Calculated properties

monoclinic WGeSi(100) surface [C2/m] (8.0 Å film) was studied in DFT (PBEsol), where its average nearest-neighbor distance ⟨dNN⟩ equals 2.589 Å, its height difference between the highest and lowest nuclei in the film equals 6.881 Å and its minimum nearest-neighbour distance equals 2.527 Å.